amorphous InGaZnO4 generated with a cooling rate of 270 K/ps, O atom (bonded to 3 In and 1 Zn; 3.13 Å from the defect) at an O vacancy (charge 0; the missing O was bonded to 2 In and 2 Zn; nearest metals Zn at 1.5 Å, Zn at 1.9 Å, In at 1.9 Å, In at 2.4 Å and Ga at 3.5 Å); DFT-r2SCAN (remark: not checked against measurements; a learned potential made the glass; with the core hole its sign may differ); initial-state O 1s core-level binding energy shift relative to the O average in the defect-free film 0.13 eV; initial-state O 1s core-level binding energy shift relative to the same atom in the defect-free structure -0.04 eV
amorphous In-Ga-Zn oxide (In:Ga:Zn = 5:1:6), O atom (bonded to 2 In and 1 Zn; to 2 In and 2 Zn without the defect; 3.51 Å from the defect) at interstitial H (charge -1; as a hydroxyl; nearest metals In at 2.6 Å, In at 2.7 Å, In at 2.7 Å, Zn at 2.8 Å and Ga at 2.9 Å); DFT-r2SCAN (remark: not checked against measurements; a learned potential made the glass; metals trap two of the electrons, and in HSE06 such forms are almost never as stable as charge +1; includes a lasting rearrangement of the glass; without the cell's charged background, about 0.2 eV higher per unit of positive charge; with the core hole its sign may differ); initial-state O 1s core-level binding energy shift relative to the O average in the defect-free film -0.52 eV; initial-state O 1s core-level binding energy shift relative to the same atom in the defect-free structure 0.03 eV
amorphous 3:1:2 indium-gallium-zinc oxide, O atom (bonded to 1 In, 2 Ga and 1 Zn; 2.94 Å from the defect) at an O vacancy holding one H (charge -1; as H on metal; the missing O was bonded to 2 In, 1 Ga and 1 Zn; nearest metals Ga at 1.9 Å, Zn at 1.9 Å, In at 2.1 Å, In at 2.3 Å and In at 3.7 Å); DFT-r2SCAN (remark: not checked against measurements; a learned potential made the glass; metals trap two of the electrons, and in HSE06 such forms are almost never as stable as charge +1; without the cell's charged background, about 0.2 eV higher per unit of positive charge; with the core hole its sign may differ); initial-state O 1s core-level binding energy shift relative to the O average in the defect-free film 0.44 eV; initial-state O 1s core-level binding energy shift relative to the same atom in the defect-free structure -0.17 eV
amorphous 4:2:3 indium-gallium-zinc oxide, O atom (bonded to 2 In, 1 Ga and 1 Zn; 3.55 Å from the defect) at interstitial H (charge +1; as a hydroxyl; nearest metals Zn at 2.4 Å, In at 2.5 Å, Zn at 2.6 Å, In at 2.7 Å and Ga at 3.0 Å); DFT-r2SCAN (remark: not checked against measurements; a learned potential made the glass; without the cell's charged background, about 0.2 eV higher per unit of positive charge; with the core hole its sign may differ); initial-state O 1s core-level binding energy shift relative to the O average in the defect-free film 0.09 eV; initial-state O 1s core-level binding energy shift relative to the same atom in the defect-free structure 0.04 eV
amorphous 2:2:1 indium-gallium-zinc oxide, O atom (bonded to 1 In and 2 Ga; 2.62 Å from the defect) at interstitial H (charge +1; as a hydroxyl; nearest metals Ga at 2.4 Å, Zn at 2.5 Å, Ga at 2.5 Å, Ga at 2.8 Å and In at 2.9 Å); DFT-r2SCAN (remark: not checked against measurements; a learned potential made the glass; includes a lasting rearrangement of the glass; without the cell's charged background, about 0.2 eV higher per unit of positive charge; with the core hole its sign may differ); initial-state O 1s core-level binding energy shift relative to the O average in the defect-free film -0.05 eV; initial-state O 1s core-level binding energy shift relative to the same atom in the defect-free structure -0.50 eV
amorphous 1:1:2 indium-gallium-zinc oxide, O atom (bonded to 1 In, 1 Ga and 2 Zn; 3.25 Å from the defect) at an O vacancy (charge +2; the missing O was bonded to 1 Ga and 2 Zn; nearest metals Zn at 2.4 Å, Zn at 2.5 Å, Ga at 3.0 Å, Zn at 3.6 Å and Zn at 3.6 Å); DFT-r2SCAN (remark: not checked against measurements; a learned potential made the glass; without the cell's charged background, about 0.2 eV higher per unit of positive charge; with the core hole its sign may differ); initial-state O 1s core-level binding energy shift relative to the O average in the defect-free film 0.23 eV; initial-state O 1s core-level binding energy shift relative to the same atom in the defect-free structure 0.03 eV
amorphous Ga2O3, O atom (neighbours Ga at 1.84 Å (which has 4 O), Ga at 1.89 Å (5 O), Ga at 2.13 Å (5 O); 2.47 Å from the defect) at an O vacancy holding one H (charge -1; as H on metal; the missing O was bonded to 3 Ga; nearest metals Ga at 1.3 Å, Ga at 1.6 Å, Ga at 2.6 Å, Ga at 3.5 Å and Ga at 3.5 Å); DFT-r2SCAN (remark: not checked against measurements; a learned potential made the glass; metals trap two of the electrons, and in HSE06 such forms are almost never as stable as charge +1; without the cell's charged background, about 0.2 eV higher per unit of positive charge; with the core hole its sign may differ); initial-state O 1s core-level binding energy shift relative to the O average in the defect-free film -0.89 eV; initial-state O 1s core-level binding energy shift relative to the same atom in the defect-free structure -1.01 eV
amorphous In-Zn oxide (In:Zn = 1:1), O atom (neighbours Zn at 1.93 Å (which has 5 O), Zn at 1.98 Å (4 O), Zn at 2.01 Å (4 O), In at 2.25 Å (6 O)), defect-free, quenched sample 3; DFT-r2SCAN (remark: not checked against measurements; a learned potential made the glass); initial-state O 1s core-level binding energy shift relative to the O average in the defect-free film -0.10 eV
amorphous In-Zn oxide (In:Zn = 1:3), O atom (bonded to 2 In and 2 Zn; to 3 In and 2 Zn without the defect; 2.83 Å from the defect) at an O vacancy holding one H (charge +1; as H on metal; the missing O was bonded to 1 In and 3 Zn; nearest metals Zn at 2.0 Å, Zn at 2.0 Å, In at 2.4 Å, Zn at 2.4 Å and Zn at 3.2 Å); DFT-r2SCAN (remark: not checked against measurements; a learned potential made the glass; without the cell's charged background, about 0.2 eV higher per unit of positive charge; with the core hole its sign may differ); initial-state O 1s core-level binding energy shift relative to the O average in the defect-free film 0.41 eV; initial-state O 1s core-level binding energy shift relative to the same atom in the defect-free structure 0.26 eV
amorphous In-Ga oxide (In:Ga = 3:1), O atom (bonded to 3 In; 2.77 Å from the defect) at an O vacancy holding one H (charge +1; as H on metal; the missing O was bonded to 1 In and 2 Ga; nearest metals Ga at 1.8 Å, Ga at 2.2 Å, In at 2.3 Å, In at 3.2 Å and Ga at 3.2 Å); DFT-r2SCAN (remark: not checked against measurements; a learned potential made the glass; without the cell's charged background, about 0.2 eV higher per unit of positive charge; with the core hole its sign may differ); initial-state O 1s core-level binding energy shift relative to the O average in the defect-free film -0.58 eV; initial-state O 1s core-level binding energy shift relative to the same atom in the defect-free structure 0.11 eV
non-crystalline Ga-Zn oxide of metal composition Ga:Zn = 1:2, O atom (bonded to 3 Zn; 3.76 Å from the defect) at an O vacancy holding two H (charge +2; as one H on metal and a hydroxyl; the missing O was bonded to 1 Ga and 3 Zn; nearest metals Ga at 1.9 Å, Zn at 1.9 Å, Zn at 2.1 Å, Zn at 2.8 Å and Zn at 3.3 Å); DFT-r2SCAN (remark: not checked against measurements; a learned potential made the glass; without the cell's charged background, about 0.2 eV higher per unit of positive charge; with the core hole its sign may differ); initial-state O 1s core-level binding energy shift relative to the O average in the defect-free film -0.64 eV; initial-state O 1s core-level binding energy shift relative to the same atom in the defect-free structure 0.00 eV
non-crystalline Ga-Zn oxide of metal composition Ga:Zn = 1:1, O atom (bonded to 1 Ga and 3 Zn; 3.98 Å from the defect) at an O vacancy holding one H (charge +1; as H on metal; the missing O was bonded to 1 Ga and 3 Zn; nearest metals Zn at 1.7 Å, Zn at 1.8 Å, Zn at 2.6 Å, Ga at 3.2 Å and Ga at 3.2 Å); DFT-r2SCAN (remark: not checked against measurements; a learned potential made the glass; includes a lasting rearrangement of the glass; without the cell's charged background, about 0.2 eV higher per unit of positive charge; with the core hole its sign may differ); initial-state O 1s core-level binding energy shift relative to the O average in the defect-free film -0.28 eV; initial-state O 1s core-level binding energy shift relative to the same atom in the defect-free structure 0.22 eV
amorphous 1:3:6 indium-gallium-zinc oxide, O atom (neighbours Zn at 1.92 Å (which has 3 O), Ga at 1.95 Å (3 O), Zn at 2.03 Å (4 O), In at 2.33 Å (6 O); 2.22 Å from the defect) at an O vacancy holding one H (charge -1; as H on metal; the missing O was bonded to 2 In, 1 Ga and 1 Zn; nearest metals In at 2.0 Å, Zn at 2.0 Å, Ga at 2.5 Å, In at 2.6 Å and Zn at 3.1 Å); DFT-r2SCAN (remark: not checked against measurements; a learned potential made the glass; the structure isn't a minimum in HSE06; metals trap two of the electrons, and in HSE06 such forms are almost never as stable as charge +1; includes a lasting rearrangement of the glass; without the cell's charged background, about 0.2 eV higher per unit of positive charge; with the core hole its sign may differ); initial-state O 1s core-level binding energy shift relative to the O average in the defect-free film -0.07 eV; initial-state O 1s core-level binding energy shift relative to the same atom in the defect-free structure 0.49 eV
non-crystalline In-Zn oxide of metal composition In:Zn = 1:5, O atom (bonded to 1 In and 3 Zn; 3.99 Å from the defect) at an O vacancy holding one H (charge -1; as H on metal; the missing O was bonded to 4 Zn; nearest metals Zn at 1.8 Å, Zn at 1.9 Å, Zn at 2.2 Å, Zn at 2.8 Å and Zn at 3.4 Å); DFT-r2SCAN (remark: not checked against measurements; a learned potential made the glass; it may ionize in a larger cell; metals trap two of the electrons, and in HSE06 such forms are almost never as stable as charge +1; without the cell's charged background, about 0.2 eV higher per unit of positive charge; with the core hole its sign may differ); initial-state O 1s core-level binding energy shift relative to the O average in the defect-free film 0.09 eV; initial-state O 1s core-level binding energy shift relative to the same atom in the defect-free structure 0.15 eV
amorphous 5:1:3 indium-gallium-zinc oxide, O atom (bonded to 3 In and 1 Zn; 3.47 Å from the defect) at interstitial H (charge -1; as H on metal; nearest metals In at 2.0 Å, In at 2.1 Å, In at 2.3 Å, Zn at 2.8 Å and Ga at 3.4 Å); DFT-r2SCAN (remark: not checked against measurements; a learned potential made the glass; usually not the lowest form at this charge; without the cell's charged background, about 0.2 eV higher per unit of positive charge; with the core hole its sign may differ); initial-state O 1s core-level binding energy shift relative to the O average in the defect-free film 0.05 eV; initial-state O 1s core-level binding energy shift relative to the same atom in the defect-free structure -0.01 eV
amorphous 2:1:2 indium-gallium-zinc oxide, O atom (neighbours Ga at 1.88 Å (which has 4 O), Zn at 2.07 Å (4 O), In at 2.25 Å (6 O), In at 2.37 Å (5 O); 2.31 Å from the defect) at an O vacancy (charge +2; the missing O was bonded to 2 In and 1 Zn; nearest metals In at 2.1 Å, In at 2.4 Å, Zn at 2.7 Å, Ga at 3.1 Å and Zn at 3.4 Å); DFT-r2SCAN (remark: not checked against measurements; a learned potential made the glass; without the cell's charged background, about 0.2 eV higher per unit of positive charge; with the core hole its sign may differ); initial-state O 1s core-level binding energy shift relative to the O average in the defect-free film 0.69 eV; initial-state O 1s core-level binding energy shift relative to the same atom in the defect-free structure 1.19 eV
amorphous 2:1:1 indium-gallium-zinc oxide, O atom (bonded to 3 In; 3.12 Å from the defect) at an O vacancy holding one H (charge +1; as H on metal; the missing O was bonded to 4 In; nearest metals In at 2.0 Å, In at 2.3 Å, In at 2.5 Å, In at 2.7 Å and In at 3.6 Å); DFT-r2SCAN (remark: not checked against measurements; a learned potential made the glass; without the cell's charged background, about 0.2 eV higher per unit of positive charge; with the core hole its sign may differ); initial-state O 1s core-level binding energy shift relative to the O average in the defect-free film -0.23 eV; initial-state O 1s core-level binding energy shift relative to the same atom in the defect-free structure 0.13 eV
amorphous 1:2:1 indium-gallium-zinc oxide, O atom (bonded to 1 In, 1 Ga and 1 Zn; 2.99 Å from the defect) at interstitial H (charge +1; as a hydroxyl; nearest metals Ga at 2.4 Å, Ga at 2.4 Å, Ga at 2.7 Å, Ga at 2.8 Å and Ga at 3.2 Å); DFT-r2SCAN (remark: not checked against measurements; a learned potential made the glass; includes a lasting rearrangement of the glass; without the cell's charged background, about 0.2 eV higher per unit of positive charge; with the core hole its sign may differ); initial-state O 1s core-level binding energy shift relative to the O average in the defect-free film 0.05 eV; initial-state O 1s core-level binding energy shift relative to the same atom in the defect-free structure 0.02 eV
amorphous In-Ga oxide (In:Ga = 1:2), O atom (bonded to 3 Ga; 3.12 Å from the defect) at interstitial H (charge -1; as a hydroxyl; nearest metals Ga at 2.5 Å, In at 2.6 Å, Ga at 2.6 Å, In at 2.8 Å and Ga at 2.9 Å); DFT-r2SCAN (remark: not checked against measurements; a learned potential made the glass; metals trap two of the electrons, and in HSE06 such forms are almost never as stable as charge +1; includes a lasting rearrangement of the glass; without the cell's charged background, about 0.2 eV higher per unit of positive charge; with the core hole its sign may differ); initial-state O 1s core-level binding energy shift relative to the O average in the defect-free film -0.08 eV; initial-state O 1s core-level binding energy shift relative to the same atom in the defect-free structure -0.31 eV
non-crystalline Ga-Zn oxide of metal composition Ga:Zn = 2:1, O atom (bonded to 4 Ga; 3.43 Å from the defect) at an O vacancy holding one H (charge +1; as H on metal; the missing O was bonded to 3 Ga; nearest metals Ga at 1.8 Å, Ga at 2.0 Å, Ga at 2.3 Å, Zn at 3.2 Å and Ga at 3.3 Å); DFT-r2SCAN (remark: not checked against measurements; a learned potential made the glass; without the cell's charged background, about 0.2 eV higher per unit of positive charge; with the core hole its sign may differ); initial-state O 1s core-level binding energy shift relative to the O average in the defect-free film 0.78 eV; initial-state O 1s core-level binding energy shift relative to the same atom in the defect-free structure 0.29 eV
amorphous In-Ga-Zn oxide (In:Ga:Zn = 1:3:2), O atom (bonded to 2 In, 1 Ga and 1 Zn; 3.35 Å from the defect) at interstitial H (charge -1; as H on metal; nearest metals Zn at 1.6 Å, In at 2.1 Å, Ga at 2.4 Å, Ga at 3.1 Å and Ga at 3.2 Å); DFT-r2SCAN (remark: not checked against measurements; a learned potential made the glass; usually not the lowest form at this charge; includes a lasting rearrangement of the glass; without the cell's charged background, about 0.2 eV higher per unit of positive charge; with the core hole its sign may differ); initial-state O 1s core-level binding energy shift relative to the O average in the defect-free film 0.35 eV; initial-state O 1s core-level binding energy shift relative to the same atom in the defect-free structure -0.03 eV
non-crystalline In-Ga oxide of metal composition In:Ga = 2:1, O atom (bonded to 2 In and 2 Ga; 3.70 Å from the defect) at interstitial H (charge -1; as H on metal; nearest metals In at 1.8 Å, In at 2.2 Å, Ga at 2.3 Å, In at 2.6 Å and Ga at 3.5 Å); DFT-r2SCAN (remark: not checked against measurements; a learned potential made the glass; usually not the lowest form at this charge; without the cell's charged background, about 0.2 eV higher per unit of positive charge; with the core hole its sign may differ); initial-state O 1s core-level binding energy shift relative to the O average in the defect-free film 0.04 eV; initial-state O 1s core-level binding energy shift relative to the same atom in the defect-free structure -0.01 eV
In2O3 in the amorphous phase, O atom (neighbours In at 2.16 Å (which has 5 O), In at 2.16 Å (5 O), In at 2.23 Å (5 O), In at 2.28 Å (5 O); 2.29 Å from the defect) at an O vacancy (charge +2; the missing O was bonded to 4 In; nearest metals In at 2.2 Å, In at 2.4 Å, In at 2.4 Å, In at 2.7 Å and In at 4.0 Å); DFT-r2SCAN (remark: not checked against measurements; a learned potential made the glass; without the cell's charged background, about 0.2 eV higher per unit of positive charge; with the core hole its sign may differ); initial-state O 1s core-level binding energy shift relative to the O average in the defect-free film 0.72 eV; initial-state O 1s core-level binding energy shift relative to the same atom in the defect-free structure 0.54 eV
amorphous 1:4:1 indium-gallium-zinc oxide, O atom (bonded to 2 Ga and 1 Zn; to 1 In, 1 Ga and 2 Zn without the defect; 3.51 Å from the defect) at an O vacancy holding one H (charge +1; as H on metal; the missing O was bonded to 1 In and 2 Ga; nearest metals Zn at 2.0 Å, In at 2.3 Å, Ga at 2.7 Å, Ga at 3.1 Å and Ga at 3.4 Å); DFT-r2SCAN (remark: not checked against measurements; a learned potential made the glass; includes a lasting rearrangement of the glass; without the cell's charged background, about 0.2 eV higher per unit of positive charge; with the core hole its sign may differ); initial-state O 1s core-level binding energy shift relative to the O average in the defect-free film 0.07 eV; initial-state O 1s core-level binding energy shift relative to the same atom in the defect-free structure -0.02 eV